| formula | space group | theory | ΔH_mix relative to MgHg3SeTe3 (R3m) and MgHg3STe3 (R3m) [meV per atom] |
|---|---|---|---|
| Mg2Hg6SeSTe6 | Pm | SG4 | -1.048 |